Calculations on the (111) face of Ba6Sn2NF in Fm-3m (terminated by half a plane of F, with Ba3Sn beneath) with r2SCAN+rVV10 yield a direction-averaged surface stress (tensile positive) of 0.2 N/m. Calculations on the (001) face of AgCuZnSnTe4 in I-4 (terminated by half a plane of Te, with AgCu beneath and, on the other side, terminated by half a plane of Te, with ZnSn beneath) with r2SCAN+rVV10 yield a γ_avg of 0.59 J m⁻² and an average of the principal surface stresses (mean of both faces, tension positive) of 0.3 N/m. Calculations on the (20-1) surface of Ba2SrCaSe4 in P2/m (ending in half a plane of SrCa over Se, from the bulk band edges) with HSE yield an electron affinity (EA) of 1.61 eV. Calculations on cubic SrHfO3 in Pm-3m with r²SCAN yield a cell volume per atom of 14.0 Å^3/atom.